DFT results

| crystal | symmetry | system | theory | remark | result |
|---|---|---|---|---|---|
| polar orthorhombic (Pca21) ZrO2 with Ca on 3.12% of the cation sites and compensating vacancies on 1.56% of the O sites | - | (001) film at -2% biaxial strain, one quasi-random Zr31CaO63 cell, uniform polarization reversal with oxygen crossing the cation planes, through Pbcm | r²SCAN+rVV10 | - | V‡ per cation site 32.86 Å³; computed band gap E_g (at the transition state) 3.5 eV |
| otherwise H-covered Si(001)-2×1, with its top three layers of Ge | - | reaction Cl* + H* → HCl(g) (recombinative desorption) at neighbouring atoms of two dimers in one row (Ge-Cl and Ge-H), 2.36 nm² cell | r²SCAN+rVV10 | the saddle may be that of another motion | change in activation barrier due to zero-point energy -0.07 eV |
| SiH(NMe2)3 adsorbed on bare θ-TaN(0001), ending in Ta | - | coverage 1.12 per nm², intact | r²SCAN+rVV10 | the surface is metastable, as it has a lower form; at best metastable, as a reacted form is lower in r2SCAN+rVV10 | deformation energy of the substrate 0.32 eV; molecular deformation energy on adsorption 3.32 eV; adsorbate-slab interaction energy, excluding deformation energies -6.07 eV; non-local dispersion part of the adsorption energy -1.17 eV |
| SiCl4 adsorbed on an amorphous Si2N2O surface terminated with 1.7 NH2, 3.4 OH and 3.4 NH groups per nm² | - | coverage 0.85 per nm², intact | r²SCAN+rVV10 | one small patch, and a learned potential made the glass; the surface is metastable, as it has a lower form | deformation energy of the substrate 0.00 eV; molecular deformation energy on adsorption 0.01 eV; adsorbate-slab interaction energy, excluding deformation energies -0.45 eV; non-local dispersion part of the adsorption energy -0.31 eV; adsorption ΔZPE 0.01 eV; top harmonic vibrational wavenumber of the adsorbate 619 cm-1 |
| single S_Si defect 1.9 Å beneath the Si-terminated TaSi2(10-12) surface | - | - | BEEF-vdW on rescaled rev-vdW-DF2 geometries | the same calculation in rev-vdW-DF2 missed its lab check on pure metals | E_sub (S from H2S(g) − H2(g), Si to Si(s)) 0.47 eV; segregation energy relative to the equivalent site 4.2 Å below the surface (negative if this site is favored) -0.44 eV |
| Si–Si bond cleavage in the SiGe cluster model SiH2(OH)-Si(SiH3)2GeH3 by F⁻ in aqueous solution | - | 3 further explicit waters, etchant at 1 mol/L, associative path | PBE0-D3(BJ)/SMD//B3LYP-D4 | this method missed its lab check | ΔG_RC relative to isolated reactants (T = 25 °C) 15.0 kJ mol⁻¹; free energy of the Si–F bond-forming transition state TS1 relative to the isolated reactants at 25 °C 41.2 kJ mol⁻¹; relative Gibbs energy of intermediate 1 (adduct, 25 °C, separated reactants = 0) 37.1 kJ mol⁻¹; ΔG(IM2) relative to isolated reactants (bond cleaved, new group on central atom, T = 25 °C) 20.5 kJ mol⁻¹; G(TS3, H transfer) − G(isolated reactants) at 25 °C 29.2 kJ mol⁻¹; Gibbs free energy of the product complex relative to the separated reactants at 25 °C -28.8 kJ mol⁻¹ |
| elementary step BH3(ad) → BH2(ad) + H(ad) on acac-modified Rh(111) (ligand density 1.3 nm⁻²) | - | 1.57 nm² cell, acac: acetylacetonate | harmonic transition-state theory on optB88-vdW//rev-vdW-DF2 | the same calculation in rev-vdW-DF2 missed its lab check on clean surfaces' barriers | lg(k_fwd/s⁻¹) at 200 °C 13.0; lg(k_fwd/s⁻¹) at 300 °C 13.1; lg(k_fwd/s⁻¹) at 400 °C 13.1 |
| wurtzite-structure Al0.75Sc0.25N with 12.5% of its cation sites occupied by Gd | - | stress-free, one quasi-random Al30Sc12Gd6N48 cell, single domain | r2SCAN meta-GGA | not checked against measurements | stiffness tensor element c11 269 GPa; stiffness tensor element c12 140 GPa; stiffness tensor element c13 123 GPa; stiffness tensor element c33 211 GPa; stiffness tensor element c44 91 GPa |
| (101) surface of α-cristobalite SiO2 with a single-silanol density of 4.9 nm⁻² | - | Zr atom (bonded to 4 Cl, and to 2 O of the surface) of intact adsorbed ZrCl4, coverage 0.61 per nm² | r²SCAN on r²SCAN+rVV10 geometries | - | Zr Bader charge (ground state) 2.44 e; Zr Bader charge (core-hole state, incl. hole charge) 2.38 e; ΔN_Bader of the adsorbate (core-hole state minus ground state, overestimates charge transfer) 0.16 |
| bilayer of H-WSTe (Te-W-S from the bottom) on MoSe2 midway between AbA BaB and AbA CbC stacking | - | sites lettered from the bottom, anions in capitals, strained to a common lattice | DFT-LDA | not checked against measurements | energy difference ΔE with respect to the AbA BaB stacking order 44.56 meV per unit cell; interlayer spacing d (between the facing atomic planes) 3.434 angstrom; electrostatic potential jump from the vacuum below to the vacuum above -1193.4 mV |
| rhombohedral ZnInGaO4 (indium gallium zinc oxide) | No. 160 | substitutional F on the O site (F_O), on the 3a site with 1 Ga + 3 Zn neighbours at a mean 1.98 Å | r2SCAN meta-GGA | - | Q_Bader(F), q = +1 -0.80 e |
| bare Mo(110) | - | ordered monolayer of the alkyne C6H10 (R-C≡CH → RCC* + ½ H2, R = butyl), 4.09 molecules per nm², 2 per cell | BEEF-vdW on rev-vdW-DF2 geometries | this kind of calculation missed its lab check; such changes were mostly too negative | Φ_coated − Φ_uncoated -0.72 eV |
| a free-standing (011) film of 7 cation layers cut from polar orthorhombic (Pca21) ZrO2 | - | polar axis c, bare | r²SCAN+rVV10 | not checked against measurements; it may have no barrier to the lower form; only metastable; the k-mesh can miss a band edge | ionization energy at the positive polar face 4.62 eV; ionization potential (IP) of the negative polar face 6.25 eV; electron affinity (EA) on the face with positive polarisation charge 1.89 eV; electron affinity χ of the negatively poled surface 3.51 eV; computed band gap E_g (counting any surface states) 2.7 eV |
| Sc,Nb-codoped polar orthorhombic ZrO2 (Pca2₁) with 12.5% Sc and 12.5% Nb on the cation sites | - | stress-free, one quasi-random Zr24Sc4Nb4O64 cell, single domain, axis 1 the long one and 3 along the polarization as counted from fluorite | DFT-LDA | not checked against measurements | piezoelectric tensor element e33 -1.75 C/m2; piezoelectric tensor element e31 -1.57 C/m2; piezoelectric tensor element e32 -1.82 C/m2; piezoelectric tensor element e15 -0.27 C/m2; piezoelectric tensor element e24 0.79 C/m2 |
| SiMe3Cl adsorbed on bare TiN(111), ending in Ti | - | coverage 1.08 per nm², intact | r²SCAN+rVV10 | the slab's magnetism is unchecked; the slab's magnetism is probably much exaggerated; at best metastable, as a reacted form is lower in r2SCAN+rVV10 | shortest adsorbate–surface Cl–Ti distance 2.52 angstrom; largest change in d(Si–Cl) from the free to the adsorbed molecule 0.153 angstrom; largest change in d(Si–C) from the free to the adsorbed molecule -0.017 angstrom |
| pyridine adsorbed on bare GaAs(110) | - | coverage 0.74 per nm², intact | r²SCAN+rVV10 | - | shortest adsorbate–surface N–Ga distance 2.09 angstrom |
| Ni_5 on α-Al2O3(0001) with 15.3 μ-OH per nm² (hydroxylated surface) | - | unreacted with the surface | r²SCAN+rVV10 | this method missed its lab check; may include a change of the surface itself; a much lower form may have been missed; the flat form isn't level | energy of the heaped or upright form less the flat-lying form -1.79 eV |
| MoP | P-6m2 | free-standing 0.84 nm thick (10-10) film, 6 atomic layers, unlike faces with the top one P-terminated | PBEsol on rescaled r²SCAN geometries | - | electronic density of states at the Fermi energy, N(E_F) 0.828 states/(eV atom) |
| wurtzite GaN with Mg on 8.33% of the cation sites and Ta on 4.17% of the cation sites | - | stress-free, one quasi-random Ga42Mg4Ta2N48 cell | r²SCAN+rVV10 | not checked against measurements | v_L along c at constant D 7.73 km s⁻¹ |
| As dangling bond (backed by three Ga) with added H near the interface of HfO2 on GaAs(110) | - | 0.9 Å into the GaAs from interface 1, the upper (110) face of GaAs against HfO2 | HSE06 hybrid DFT | one site in one model; a lower structure may be missing; not checked against measurements | E_b vs. free H atom (E_F = E_V of GaAs, positive when bound) 2.39 eV; H removal energy referenced to the free atom at E_F = (E_c + E_v)/2 of GaAs (positive if bound) 1.77 eV; E_b vs. free H atom (E_F = E_c of GaAs, > 0 if bound) 1.14 eV |
| an isolated pair of neutral S and Se atoms | - | lowest electronic state found, relative to the separate atoms | scalar-relativistic MP2 | not checked against measurements | interatomic potential energy U(r) at r = 0.4 Å 1980.5 eV; interatomic potential energy U(r) at r = 0.45 Å 1464.9 eV; interatomic potential energy U(r) at r = 0.5 Å 1092.8 eV; interatomic potential energy U(r) at r = 0.6 Å 602.4 eV; interatomic potential energy U(r) at r = 0.7 Å 353.4 eV; interatomic potential energy U(r) at r = 0.8 Å 221.8 eV |
| N adatom layer on the NiSi (010) facet with mixed nickel/silicon termination (axis convention b < a < c) | - | 1.16 nm² cell | RPBE//rev-vdW-DF2 | not checked against measurements | integral formation energy per adsorbate at 0.9 nm⁻², referred to gaseous N2 -0.59 eV; integral formation energy per adsorbate at 3.5 nm⁻², referred to gaseous N2 -0.58 eV; integral formation energy per adsorbate at 5.2 nm⁻², referred to gaseous N2 -0.57 eV; integral formation energy per adsorbate at 6.9 nm⁻², referred to gaseous N2 -0.57 eV |
| monoclinic ZrO2(010) between TiN(001) electrodes with 5.5 more O per nm² | - | interstitial O (2.4 Å into the electrode from the electrode's outer plane; nearest its centre are O at 0.0 Å, Ti at 2.1 Å and Ti at 2.2 Å) in a stack | PBEsol on r²SCAN geometries | atoms' shifts narrowly missed their lab check; one small model of the interface; includes a wider rearrangement of the stack; atoms move off their sites | defect-induced N 1s core-level binding energy shift (initial-state approximation, single atom at 3.0 Å from the defect centre, higher-valued of 2 groups there) -0.03 eV; initial-state Ti 2p binding energy shift due to the defect, for a single atom 3.1 Å from the defect centre -0.44 eV; initial-state contribution to the defect-induced N 1s binding-energy shift ΔE_B of an individual atom 3.1 Å from the defect center (algebraically lower of 2 distinct shifts at that distance) -0.14 eV; defect-induced N 1s core-level binding energy shift (initial-state approximation, single atom at 3.1 Å from the defect centre, higher-valued of 2 groups there) 0.12 eV |
| the gas-phase reaction Zr(OEt)4 → Zr(OH)(OEt)3 + C2H4 | - | - | PBE0-D3(BJ) | not checked against measurements | ΔrH(298 K) 77.1 kJ mol⁻¹; ΔS(298 K, 1 bar) for the reaction 187 J/(mol K) |